Relaxed structures from a DFT study of Sn on Si's site at the C core of the basal 90° Shockley partial in SiC (P63mc)

They can include metastable forms and reference structures, such as a clean host or a free molecule. Learned potentials proposed many of the starting structures, and made any amorphous part.

The defect in the dipole's cell (C448Si447Sn, charge +2), relaxed in r2SCAN:
896
Lattice="19.5304 -20.1947 -1.4829 17.7455 20.1947 1.5496 0 0 12.3107" pbc="T T T"
C 7.005 -2.982 -0.086
Si 5.327 -2.256 -0.104
C 19.089 -17.97 -0.035
Si 20.891 -17.344 -0.038
C 20.977 -15.451 -0.012
C 15.686 -15.422 -0.014
Si 17.463 -14.796 -0.009
Si 22.772 -14.827 -0.007
C 17.497 -12.906 0.013
C 22.811 -12.921 0.021
Si 15.737 -12.271 0.015
Si 21.04 -12.286 0.02
Si 26.383 -12.305 0.041
C 10.429 -10.413 0.025
C 15.736 -10.395 0.033
C 21.051 -10.39 0.039
Si 13.964 -9.775 0.034
Si 19.272 -9.759 0.04
Si 24.616 -9.748 0.048
C 8.647 -7.951 0.006
Si 10.42 -7.355 0.039
C 31.807 -5.314 0.026
Si 6.931 -4.854 -0.033
Si 28.177 -4.593 0.035
C 33.723 -2.809 -0.007
C 28.167 -2.613 0
Si 31.957 -2.159 -0.021
C 26.394 -10.389 0.05
C 13.942 -7.899 0.052
C 19.251 -7.863 0.06
C 24.613 -7.83 0.064
C 29.972 -7.824 0.05
Si 15.697 -7.257 0.061
Si 21.022 -7.232 0.065
Si 26.397 -7.185 0.065
C 10.411 -5.508 0.063
C 15.648 -5.375 0.085
C 20.971 -5.339 0.087
C 26.382 -5.259 0.079
Si 12.139 -4.82 0.085
Si 17.395 -4.728 0.09
Si 22.738 -4.698 0.093
C 12.084 -2.937 0.133
C 17.285 -2.835 0.114
C 22.63 -2.799 0.122
Si 15.488 -2.221 0.124
Si 20.799 -2.191 0.117
Si 26.238 -2.098 0.129
C 20.597 -0.305 0.135
Si 18.78 0.324 0.127
Si 10.316 -2.419 0.154
C 15.272 -0.336 0.15
Si 13.444 0.277 0.194
Si 24.051 0.382 0.187
C 25.881 -0.223 0.3
C 9.892 -0.595 0.445
C 8.299 -0.565 1.101
C 29.58 -0.2 1.306
C 4.425 -2.881 1.444
Si 7.886 -2.397 1.44
Si 2.703 -2.217 1.449
C 2.91 -0.321 1.409
Si 4.738 0.288 1.36
Si 31.408 0.402 1.434
C 4.894 2.181 1.414
Si 6.722 2.764 1.413
Si 18.24 -17.329 1.507
C 23.65 -15.472 1.529
C 18.323 -15.44 1.527
Si 14.835 -14.769 1.529
Si 20.108 -14.81 1.531
C 14.856 -12.891 1.55
Si 7.766 -7.348 1.538
C 7.777 -5.494 1.521
C 30.987 -2.758 1.531
Si 34.659 -2.188 1.526
Si 29.198 -2.075 1.503
C 34.857 -0.292 1.492
Si 36.672 0.336 1.501
C 10.61 2.022 1.506
C 31.579 2.28 1.502
Si 33.361 2.891 1.513
Si 28.17 3.032 1.529
C 6.815 4.678 1.49
C 28.181 4.87 1.543
Si 8.618 5.328 1.545
Si 29.95 5.46 1.54
C 8.628 7.248 1.542
C 12.209 9.786 1.547
Si 10.43 10.438 1.542
C 15.798 12.312 1.529
C 21.098 12.284 1.533
Si 17.583 12.931 1.527
Si 22.87 12.887 1.534
Si 12.241 12.972 1.527
C 17.638 14.826 1.505
C 22.905 14.762 1.51
Si 14.095 15.483 1.502
Si 19.43 15.451 1.499
C 19.543 17.349 1.467
Si 17.801 17.994 1.469
C 20.148 -12.913 1.554
C 25.487 -12.941 1.575
Si 13.093 -12.265 1.552
Si 18.383 -12.28 1.555
Si 23.71 -12.295 1.566
C 13.088 -10.403 1.568
C 18.388 -10.393 1.575
C 23.723 -10.388 1.582
Si 11.314 -9.802 1.566
Si 16.614 -9.762 1.576
Si 21.941 -9.756 1.582
Si 27.289 -9.748 1.593
C 11.302 -7.944 1.578
C 16.589 -7.874 1.596
C 21.927 -7.85 1.601
C 27.294 -7.818 1.6
Si 13.054 -7.296 1.593
Si 18.353 -7.243 1.602
Si 23.705 -7.213 1.606
Si 29.078 -7.178 1.588
C 13.021 -5.424 1.62
C 18.298 -5.355 1.625
C 23.667 -5.31 1.626
C 29.09 -5.239 1.575
Si 9.541 -4.918 1.604
Si 14.755 -4.754 1.629
Si 20.056 -4.716 1.63
Si 25.445 -4.655 1.628
Si 30.92 -4.667 1.563
C 15.952 2.201 1.65
C 21.261 2.23 1.645
C 26.439 2.389 1.637
Si 12.34 2.765 1.626
Si 17.71 2.839 1.64
Si 22.99 2.885 1.643
C 12.243 4.674 1.605
C 17.622 4.727 1.611
C 22.928 4.763 1.609
Si 14.027 5.333 1.602
Si 19.383 5.368 1.606
Si 24.665 5.438 1.595
C 13.997 7.242 1.577
C 19.343 7.259 1.582
C 24.647 7.302 1.577
C 29.954 7.323 1.56
Si 12.21 7.874 1.566
Si 17.561 7.881 1.578
Si 22.87 7.899 1.579
Si 28.181 7.929 1.563
C 17.551 9.772 1.556
C 22.857 9.767 1.562
Si 15.776 10.408 1.55
Si 21.088 10.399 1.556
Si 26.397 10.384 1.566
C 9.555 -3.088 1.671
C 14.66 -2.863 1.661
C 19.943 -2.821 1.653
C 25.36 -2.747 1.665
Si 12.876 -2.269 1.68
Si 18.131 -2.203 1.654
Si 23.494 -2.166 1.665
C 17.936 -0.317 1.668
C 23.246 -0.282 1.714
Si 16.117 0.309 1.682
Si 21.428 0.342 1.678
C 12.601 -0.391 1.759
Si 10.741 0.161 1.859
Si 26.607 0.553 1.867
Si 7.434 0.172 2.746
Si 28.85 0.563 2.821
C 5.582 -0.383 2.876
C 19.089 -17.97 3.044
Si 20.891 -17.344 3.043
Si 6.931 -4.852 3.045
C 7.003 -2.978 2.994
Si 5.316 -2.267 2.974
C 32.208 -0.265 2.985
Si 2.059 0.32 2.958
Si 34.027 0.356 3.026
C 7.475 2.043 2.954
C 2.221 2.211 2.981
C 29.009 2.396 3.046
Si 4.035 2.826 2.974
Si 30.771 2.957 3.048
Si 5.926 5.334 3.031
C 14.97 14.843 3.045
C 20.283 14.806 3.044
Si 22.065 15.419 3.039
Si 16.774 15.464 3.04
C 16.883 17.365 3.014
C 20.977 -15.451 3.066
C 15.686 -15.422 3.064
Si 17.463 -14.796 3.069
Si 22.772 -14.827 3.072
C 17.497 -12.906 3.09
C 22.811 -12.921 3.099
Si 15.737 -12.271 3.092
Si 21.04 -12.286 3.097
Si 26.382 -12.304 3.125
C 10.429 -10.413 3.102
C 15.736 -10.395 3.111
C 21.051 -10.39 3.117
C 26.394 -10.389 3.129
Si 13.964 -9.775 3.111
Si 19.272 -9.759 3.118
Si 24.615 -9.748 3.126
C 8.648 -7.95 3.083
C 13.942 -7.899 3.13
C 19.251 -7.863 3.138
C 24.613 -7.83 3.141
C 29.972 -7.824 3.128
Si 10.42 -7.354 3.116
Si 15.698 -7.258 3.139
Si 21.022 -7.232 3.143
Si 26.396 -7.185 3.143
C 10.413 -5.508 3.141
C 31.807 -5.314 3.104
Si 28.177 -4.593 3.113
C 33.723 -2.809 3.071
C 28.167 -2.612 3.078
Si 31.957 -2.159 3.057
C 34.194 2.241 3.05
C 14.942 4.709 3.148
C 20.283 4.738 3.15
C 9.527 4.813 3.112
C 25.551 4.833 3.135
C 30.811 4.82 3.074
Si 11.337 5.336 3.131
Si 16.714 5.354 3.144
Si 22.033 5.387 3.144
Si 27.303 5.476 3.092
C 11.325 7.249 3.11
C 16.675 7.253 3.12
C 22 7.269 3.121
C 27.297 7.329 3.101
Si 9.53 7.871 3.094
Si 14.887 7.873 3.114
Si 20.221 7.886 3.118
Si 25.521 7.919 3.112
C 9.536 9.795 3.082
C 14.883 9.774 3.093
C 20.208 9.768 3.098
C 25.511 9.775 3.106
Si 13.106 10.418 3.086
Si 18.438 10.405 3.092
Si 23.737 10.389 3.098
C 13.125 12.332 3.069
C 18.455 12.3 3.07
C 23.738 12.26 3.079
Si 14.919 12.944 3.065
Si 20.232 12.918 3.068
C 15.648 -5.376 3.163
C 20.971 -5.339 3.165
C 26.382 -5.259 3.157
Si 12.14 -4.819 3.163
Si 17.395 -4.728 3.168
Si 22.738 -4.698 3.171
C 12.088 -2.935 3.211
C 17.286 -2.836 3.192
C 22.63 -2.799 3.2
Si 10.323 -2.402 3.236
Si 15.488 -2.222 3.203
Si 20.799 -2.191 3.195
Si 26.238 -2.098 3.206
C 15.27 -0.336 3.23
C 20.597 -0.304 3.213
Si 18.78 0.324 3.205
C 13.257 2.165 3.202
C 18.618 2.215 3.183
C 23.876 2.263 3.188
Sn 9.517 2.669 3.18
Si 15.03 2.816 3.184
Si 20.363 2.855 3.178
Si 25.572 2.98 3.173
Si 13.438 0.271 3.277
Si 24.051 0.382 3.264
C 25.88 -0.223 3.377
C 9.91 -0.557 3.536
C 8.309 -0.552 4.171
C 29.579 -0.2 4.383
Si 4.739 0.287 4.446
C 4.425 -2.88 4.527
Si 7.889 -2.389 4.518
Si 2.702 -2.217 4.529
C 2.911 -0.321 4.491
Si 31.408 0.402 4.512
C 4.893 2.181 4.519
Si 6.719 2.76 4.526
C 19.543 17.348 4.546
Si 17.801 17.994 4.547
C 17.987 19.891 4.522
Si 18.24 -17.328 4.585
C 23.648 -15.471 4.609
C 18.323 -15.44 4.605
Si 14.835 -14.769 4.606
Si 20.108 -14.81 4.609
C 14.856 -12.891 4.628
C 20.148 -12.912 4.632
Si 13.093 -12.265 4.629
Si 18.383 -12.28 4.633
Si 23.709 -12.296 4.644
C 13.088 -10.403 4.646
Si 11.313 -9.802 4.644
Si 7.766 -7.348 4.615
C 7.778 -5.493 4.598
Si 30.92 -4.667 4.64
C 30.987 -2.758 4.608
Si 34.659 -2.188 4.604
Si 29.197 -2.075 4.58
C 34.857 -0.292 4.57
Si 36.672 0.336 4.579
C 31.579 2.28 4.58
Si 33.361 2.891 4.591
Si 28.17 3.032 4.606
C 6.814 4.675 4.568
C 28.181 4.87 4.62
Si 8.617 5.33 4.649
Si 29.95 5.46 4.618
C 8.627 7.25 4.644
C 29.954 7.323 4.637
Si 12.21 7.875 4.649
Si 28.181 7.929 4.641
C 12.209 9.787 4.63
C 17.551 9.772 4.634
C 22.857 9.767 4.64
Si 10.43 10.439 4.621
Si 15.776 10.408 4.628
Si 21.088 10.399 4.633
Si 26.397 10.385 4.643
C 15.797 12.311 4.607
C 21.098 12.284 4.611
Si 17.582 12.931 4.605
Si 22.87 12.888 4.612
Si 12.241 12.972 4.606
C 17.638 14.826 4.583
C 22.904 14.764 4.588
Si 14.095 15.483 4.58
Si 19.43 15.45 4.578
C 25.483 -12.945 4.654
C 18.388 -10.393 4.653
C 23.723 -10.389 4.66
Si 16.614 -9.762 4.654
Si 21.941 -9.756 4.66
Si 27.29 -9.749 4.671
C 11.302 -7.944 4.655
C 16.589 -7.874 4.675
C 21.928 -7.851 4.679
C 27.294 -7.819 4.678
Si 13.055 -7.296 4.671
Si 18.353 -7.243 4.68
Si 23.705 -7.214 4.684
Si 29.078 -7.179 4.667
C 13.021 -5.424 4.698
C 18.298 -5.355 4.703
C 23.667 -5.311 4.704
C 29.09 -5.24 4.653
Si 9.542 -4.915 4.679
Si 14.756 -4.755 4.707
Si 20.056 -4.716 4.708
Si 25.445 -4.656 4.706
C 9.558 -3.084 4.745
C 14.661 -2.864 4.74
C 19.943 -2.821 4.731
C 25.36 -2.748 4.742
Si 18.132 -2.203 4.733
Si 23.494 -2.166 4.743
C 17.937 -0.317 4.746
C 15.953 2.201 4.729
C 21.261 2.23 4.722
C 26.439 2.389 4.714
Si 17.711 2.839 4.717
Si 22.99 2.886 4.72
C 12.242 4.672 4.681
C 17.623 4.727 4.688
C 22.928 4.763 4.687
Si 14.027 5.332 4.681
Si 19.383 5.368 4.684
Si 24.665 5.438 4.673
C 13.996 7.241 4.657
C 19.343 7.259 4.66
C 24.647 7.302 4.655
Si 17.561 7.881 4.656
Si 22.87 7.899 4.656
Si 12.878 -2.27 4.762
C 12.602 -0.395 4.848
C 23.246 -0.282 4.792
Si 16.118 0.308 4.76
Si 21.427 0.342 4.755
Si 12.351 2.764 4.756
Si 26.606 0.553 4.943
C 10.625 2.025 4.895
Si 10.74 0.149 5.003
Si 7.492 0.205 5.822
Si 28.851 0.563 5.898
C 5.612 -0.361 5.951
Si 2.06 0.321 6.039
C 7.684 2.104 6.037
C 19.088 -17.969 6.122
Si 20.89 -17.343 6.122
C 20.976 -15.45 6.144
C 15.685 -15.421 6.141
Si 17.462 -14.796 6.147
Si 6.932 -4.852 6.122
C 7.007 -2.979 6.07
C 33.722 -2.809 6.148
Si 5.328 -2.256 6.051
Si 31.956 -2.159 6.135
C 32.207 -0.265 6.063
Si 34.027 0.356 6.104
C 2.219 2.212 6.064
C 34.194 2.241 6.128
C 29.008 2.396 6.123
Si 4.032 2.826 6.061
Si 30.771 2.957 6.125
Si 5.925 5.332 6.11
C 13.125 12.332 6.148
C 18.455 12.3 6.147
Si 14.919 12.944 6.143
Si 20.232 12.918 6.146
C 14.97 14.843 6.123
C 20.283 14.807 6.122
Si 22.065 15.42 6.119
Si 16.774 15.464 6.118
C 16.883 17.365 6.092
Si 22.772 -14.826 6.151
C 17.497 -12.906 6.168
C 22.811 -12.921 6.177
Si 15.737 -12.271 6.17
Si 21.04 -12.285 6.175
Si 26.387 -12.317 6.2
C 10.429 -10.413 6.18
C 15.736 -10.395 6.189
C 21.051 -10.39 6.195
C 26.398 -10.397 6.206
Si 13.964 -9.775 6.189
Si 19.272 -9.759 6.196
Si 24.618 -9.752 6.203
C 8.647 -7.95 6.16
C 13.942 -7.899 6.208
C 19.251 -7.863 6.216
C 24.615 -7.832 6.219
C 29.972 -7.824 6.207
Si 10.42 -7.354 6.193
Si 15.697 -7.258 6.217
Si 21.022 -7.233 6.221
Si 26.397 -7.186 6.22
C 10.412 -5.507 6.217
C 15.648 -5.375 6.242
C 20.971 -5.339 6.242
C 26.382 -5.26 6.234
C 31.807 -5.314 6.182
Si 12.14 -4.821 6.242
Si 17.395 -4.728 6.246
Si 22.738 -4.698 6.249
Si 28.176 -4.594 6.19
C 28.167 -2.613 6.156
C 9.53 4.626 6.193
C 14.945 4.711 6.227
C 20.283 4.738 6.228
C 25.552 4.833 6.212
C 30.811 4.82 6.151
Si 11.324 5.297 6.21
Si 16.716 5.356 6.222
Si 22.033 5.387 6.222
Si 27.304 5.476 6.17
C 11.311 7.224 6.186
C 16.676 7.253 6.198
C 22 7.269 6.199
C 27.297 7.329 6.178
Si 9.531 7.875 6.177
Si 14.888 7.873 6.192
Si 20.221 7.887 6.196
Si 25.521 7.919 6.19
C 9.538 9.796 6.163
C 14.883 9.774 6.171
C 20.208 9.769 6.175
C 25.511 9.775 6.183
Si 13.106 10.418 6.166
Si 18.438 10.405 6.169
Si 23.737 10.389 6.176
C 23.738 12.26 6.157
C 12.086 -2.938 6.29
C 17.286 -2.836 6.27
C 22.63 -2.8 6.278
Si 10.32 -2.418 6.32
Si 15.489 -2.221 6.281
Si 20.799 -2.191 6.273
Si 26.238 -2.098 6.284
C 15.273 -0.336 6.31
C 20.597 -0.305 6.291
Si 18.78 0.324 6.283
Si 24.051 0.382 6.342
C 13.287 2.168 6.296
C 18.619 2.215 6.26
C 23.877 2.263 6.266
Si 9.563 2.684 6.265
Si 15.044 2.819 6.271
Si 20.364 2.855 6.256
Si 25.573 2.98 6.251
Si 13.447 0.274 6.359
C 25.883 -0.223 6.455
C 9.902 -0.591 6.621
C 8.31 -0.564 7.253
C 29.576 -0.199 7.461
Si 4.754 0.292 7.519
C 4.43 -2.876 7.602
Si 7.887 -2.395 7.597
Si 2.706 -2.214 7.605
C 2.92 -0.318 7.566
C 34.857 -0.291 7.648
Si 31.407 0.403 7.59
C 4.929 2.183 7.583
Si 6.775 2.767 7.59
C 6.818 4.676 7.646
C 19.543 17.349 7.625
Si 17.801 17.994 7.626
C 17.988 19.891 7.601
Si 18.238 -17.328 7.662
C 23.652 -15.471 7.684
C 18.322 -15.439 7.682
Si 14.835 -14.769 7.684
Si 20.107 -14.809 7.686
C 14.856 -12.891 7.705
C 20.147 -12.912 7.709
C 25.486 -12.946 7.731
Si 13.093 -12.265 7.707
Si 18.382 -12.279 7.711
Si 23.71 -12.296 7.721
C 13.088 -10.403 7.724
C 18.387 -10.393 7.731
C 23.724 -10.39 7.738
Si 11.313 -9.802 7.721
Si 16.614 -9.762 7.732
Si 21.941 -9.756 7.738
Si 27.291 -9.752 7.748
C 11.302 -7.944 7.732
Si 7.765 -7.35 7.693
Si 13.054 -7.296 7.749
Si 29.078 -7.179 7.744
C 7.776 -5.496 7.676
C 29.089 -5.24 7.731
Si 30.919 -4.667 7.718
C 30.987 -2.757 7.686
Si 34.659 -2.188 7.681
Si 29.196 -2.075 7.658
Si 36.672 0.336 7.657
C 31.578 2.28 7.657
Si 33.36 2.891 7.669
Si 28.17 3.032 7.683
C 28.181 4.87 7.698
Si 8.627 5.286 7.716
Si 29.95 5.46 7.695
C 8.636 7.22 7.71
C 13.995 7.239 7.733
C 19.344 7.259 7.738
C 24.647 7.302 7.732
C 29.954 7.323 7.715
Si 12.206 7.863 7.724
Si 17.561 7.881 7.734
Si 22.87 7.899 7.734
Si 28.181 7.929 7.719
C 12.208 9.78 7.706
C 17.552 9.772 7.712
C 22.857 9.767 7.717
Si 10.431 10.437 7.7
Si 15.777 10.407 7.706
Si 21.088 10.399 7.711
Si 26.397 10.384 7.721
C 15.798 12.311 7.685
C 21.098 12.284 7.689
Si 17.583 12.931 7.682
Si 22.87 12.888 7.69
Si 12.241 12.972 7.684
C 17.638 14.826 7.661
C 22.905 14.763 7.666
Si 14.095 15.483 7.658
Si 19.43 15.451 7.656
C 16.589 -7.874 7.752
C 21.928 -7.851 7.756
C 27.295 -7.821 7.755
Si 18.352 -7.243 7.758
Si 23.706 -7.215 7.761
C 13.021 -5.425 7.776
C 18.298 -5.355 7.781
C 23.667 -5.311 7.781
Si 9.54 -4.922 7.759
Si 14.754 -4.752 7.785
Si 20.056 -4.716 7.786
Si 25.445 -4.656 7.784
C 9.553 -3.096 7.826
C 14.656 -2.86 7.817
C 19.943 -2.821 7.809
C 25.361 -2.748 7.82
Si 12.87 -2.262 7.838
Si 18.132 -2.203 7.811
Si 23.495 -2.167 7.821
C 17.938 -0.317 7.825
Si 16.12 0.309 7.84
Si 21.428 0.343 7.833
C 10.518 2.081 7.833
C 15.961 2.201 7.811
C 21.262 2.23 7.799
C 26.44 2.388 7.792
Si 12.316 2.766 7.809
Si 17.715 2.839 7.797
Si 22.991 2.886 7.798
C 12.242 4.67 7.759
C 17.624 4.727 7.766
C 22.928 4.763 7.764
Si 14.026 5.33 7.758
Si 19.384 5.369 7.762
Si 24.666 5.438 7.75
C 12.586 -0.379 7.921
C 23.247 -0.282 7.869
Si 26.605 0.553 8.021
Si 10.708 0.18 8.056
Si 7.491 0.204 8.901
C 5.614 -0.361 9.03
Si 28.852 0.563 8.978
C 7.006 -2.981 9.148
Si 5.328 -2.254 9.129
C 32.207 -0.265 9.14
Si 2.065 0.322 9.113
C 7.682 2.104 9.12
C 2.229 2.213 9.136
Si 4.05 2.826 9.13
C 19.088 -17.969 9.197
Si 20.89 -17.343 9.194
C 20.976 -15.45 9.22
C 15.685 -15.421 9.219
Si 17.462 -14.796 9.224
Si 22.772 -14.826 9.226
C 17.497 -12.906 9.246
Si 15.737 -12.271 9.248
C 8.647 -7.951 9.238
Si 6.931 -4.853 9.2
C 33.722 -2.809 9.226
C 28.167 -2.613 9.233
Si 31.956 -2.159 9.212
Si 34.026 0.356 9.182
C 34.192 2.241 9.205
C 29.008 2.396 9.202
Si 30.771 2.957 9.203
C 30.811 4.82 9.229
Si 5.928 5.331 9.187
Si 27.304 5.476 9.247
Si 9.531 7.863 9.249
C 9.537 9.789 9.237
C 14.883 9.773 9.248
Si 13.106 10.415 9.242
Si 18.438 10.405 9.247
C 13.125 12.331 9.224
C 18.456 12.301 9.225
C 23.738 12.259 9.234
Si 14.919 12.943 9.22
Si 20.233 12.919 9.223
C 14.97 14.843 9.2
C 20.285 14.808 9.199
Si 22.067 15.422 9.196
Si 16.774 15.464 9.195
C 16.883 17.365 9.17
C 22.811 -12.921 9.253
Si 21.04 -12.285 9.252
Si 26.387 -12.316 9.277
C 10.429 -10.413 9.257
C 15.736 -10.395 9.266
C 21.051 -10.39 9.272
C 26.398 -10.397 9.283
Si 13.964 -9.775 9.267
Si 19.272 -9.759 9.274
Si 24.618 -9.751 9.281
C 13.942 -7.899 9.285
C 19.251 -7.863 9.293
C 24.615 -7.832 9.297
C 29.972 -7.824 9.283
Si 10.42 -7.357 9.271
Si 15.697 -7.257 9.294
Si 21.022 -7.233 9.299
Si 26.397 -7.186 9.297
C 10.412 -5.511 9.296
C 15.647 -5.374 9.319
C 20.971 -5.339 9.32
C 26.382 -5.26 9.312
C 31.807 -5.314 9.259
Si 12.139 -4.819 9.319
Si 17.394 -4.728 9.324
Si 22.739 -4.698 9.326
Si 28.176 -4.594 9.268
C 17.284 -2.835 9.348
C 18.623 2.215 9.338
C 23.877 2.263 9.344
Si 9.548 2.691 9.301
Si 15.033 2.818 9.34
Si 20.366 2.856 9.334
Si 25.573 2.98 9.329
C 9.528 4.626 9.273
C 14.943 4.709 9.304
C 20.284 4.739 9.305
C 25.552 4.833 9.29
Si 11.323 5.294 9.288
Si 16.715 5.355 9.3
Si 22.033 5.388 9.299
C 11.312 7.22 9.265
C 16.675 7.253 9.275
C 22 7.269 9.276
C 27.297 7.329 9.256
Si 14.886 7.872 9.269
Si 20.221 7.887 9.273
Si 25.521 7.919 9.268
C 20.209 9.769 9.253
C 25.511 9.774 9.261
Si 23.737 10.389 9.254
C 12.084 -2.935 9.367
C 22.631 -2.8 9.355
Si 10.318 -2.413 9.391
Si 15.486 -2.22 9.358
Si 20.8 -2.191 9.35
Si 26.239 -2.098 9.362
C 15.268 -0.334 9.386
C 20.599 -0.305 9.369
Si 13.436 0.278 9.432
Si 18.783 0.325 9.361
Si 24.052 0.382 9.42
C 13.26 2.169 9.357
C 25.884 -0.223 9.533
C 9.897 -0.581 9.687
C 8.307 -0.562 10.332
C 29.578 -0.2 10.539
C 2.919 -0.319 10.643
Si 4.753 0.292 10.596
Si 18.24 -17.328 10.739
C 4.429 -2.876 10.679
Si 7.887 -2.395 10.674
Si 2.706 -2.215 10.682
Si 29.197 -2.075 10.736
C 34.857 -0.291 10.724
Si 36.672 0.336 10.733
Si 31.408 0.402 10.668
C 4.928 2.183 10.66
C 31.578 2.28 10.735
Si 6.774 2.766 10.667
Si 33.36 2.891 10.747
C 6.817 4.676 10.725
C 17.639 14.826 10.738
C 22.905 14.763 10.744
Si 14.095 15.483 10.735
Si 19.431 15.452 10.733
C 19.545 17.35 10.701
Si 17.802 17.995 10.703
C 17.99 19.892 10.677
C 23.649 -15.471 10.76
C 18.323 -15.44 10.759
Si 14.835 -14.769 10.762
Si 20.108 -14.81 10.763
C 14.856 -12.891 10.783
C 20.148 -12.912 10.787
C 25.483 -12.943 10.807
Si 13.093 -12.265 10.785
Si 18.383 -12.28 10.788
Si 23.709 -12.296 10.798
C 13.088 -10.403 10.802
C 18.388 -10.393 10.808
C 23.723 -10.389 10.815
Si 11.314 -9.802 10.8
Si 16.614 -9.762 10.809
Si 21.941 -9.756 10.815
Si 27.29 -9.749 10.825
C 11.302 -7.944 10.811
C 16.589 -7.874 10.83
C 21.928 -7.85 10.834
C 27.294 -7.819 10.833
Si 7.765 -7.35 10.771
Si 13.054 -7.296 10.826
Si 18.353 -7.243 10.835
Si 23.705 -7.214 10.838
Si 29.078 -7.179 10.821
C 7.777 -5.497 10.753
C 29.09 -5.24 10.808
Si 9.54 -4.922 10.835
Si 30.92 -4.667 10.796
C 30.987 -2.758 10.764
Si 34.659 -2.188 10.758
Si 28.17 3.032 10.762
C 12.242 4.671 10.837
C 17.624 4.727 10.843
C 22.928 4.763 10.842
C 28.181 4.87 10.776
Si 8.627 5.286 10.793
Si 14.026 5.331 10.836
Si 19.384 5.368 10.839
Si 24.666 5.438 10.828
Si 29.95 5.46 10.773
C 8.636 7.22 10.786
C 13.995 7.24 10.811
C 19.344 7.259 10.815
C 24.647 7.302 10.81
C 29.954 7.323 10.793
Si 12.206 7.863 10.802
Si 17.561 7.881 10.811
Si 22.87 7.899 10.812
Si 28.181 7.929 10.796
C 12.208 9.78 10.782
C 17.552 9.772 10.789
C 22.857 9.767 10.795
Si 10.431 10.437 10.774
Si 15.777 10.408 10.783
Si 21.088 10.399 10.789
Si 26.397 10.384 10.799
C 15.798 12.311 10.762
C 21.098 12.284 10.767
Si 17.583 12.932 10.76
Si 22.87 12.888 10.768
Si 12.241 12.972 10.76
C 13.02 -5.425 10.853
C 18.298 -5.355 10.858
C 23.667 -5.311 10.858
Si 14.753 -4.752 10.862
Si 20.056 -4.716 10.863
Si 25.445 -4.656 10.861
C 9.553 -3.095 10.898
C 14.655 -2.859 10.895
C 19.943 -2.821 10.886
C 25.361 -2.748 10.898
Si 12.869 -2.262 10.915
Si 18.132 -2.203 10.887
Si 23.495 -2.167 10.898
C 17.938 -0.317 10.901
C 23.247 -0.282 10.947
Si 16.119 0.309 10.914
Si 21.429 0.342 10.911
C 10.515 2.083 10.862
C 15.959 2.201 10.88
C 21.262 2.23 10.878
C 26.439 2.389 10.87
Si 12.314 2.767 10.878
Si 17.714 2.839 10.871
Si 22.991 2.886 10.877
C 12.584 -0.378 10.997
Si 10.706 0.182 11.124
Si 26.607 0.553 11.101
Si 7.488 0.204 11.98
C 5.609 -0.362 12.109
Si 28.851 0.563 12.056
C 32.208 -0.265 12.218
Si 2.059 0.321 12.189
C 7.681 2.103 12.199
C 2.219 2.212 12.208
Si 4.032 2.826 12.199
C 16.883 17.365 12.247
Si 34.027 0.356 12.259
C 34.194 2.241 12.283
C 29.008 2.396 12.279
Si 9.56 2.685 12.344
Si 30.771 2.957 12.281
C 30.811 4.82 12.307
Si 5.925 5.333 12.263
Si 27.303 5.476 12.325
C 11.311 7.225 12.344
C 27.297 7.329 12.334
Si 9.531 7.875 12.322
Si 14.888 7.873 12.346
Si 25.521 7.918 12.345
C 9.538 9.796 12.312
C 14.883 9.774 12.325
C 20.208 9.768 12.331
C 25.511 9.774 12.339
Si 13.106 10.418 12.317
Si 18.438 10.405 12.325
Si 23.737 10.388 12.331
C 13.125 12.332 12.301
C 18.456 12.301 12.303
C 23.738 12.259 12.312
Si 14.919 12.944 12.298
Si 20.232 12.919 12.301
C 14.97 14.843 12.278
C 20.284 14.808 12.277
Si 22.066 15.422 12.273
Si 16.774 15.464 12.273
C 13.282 2.171 12.419
C 18.618 2.215 12.416
C 23.877 2.263 12.422
Si 15.041 2.819 12.41
Si 20.364 2.855 12.412
Si 25.572 2.98 12.407
C 9.53 4.627 12.353
C 14.945 4.711 12.38
C 20.283 4.738 12.383
C 25.552 4.833 12.368
Si 11.324 5.298 12.366
Si 16.716 5.356 12.377
Si 22.033 5.387 12.377
C 16.676 7.254 12.352
C 22 7.269 12.354
Si 20.221 7.887 12.351
C 17.987 19.891 13.754
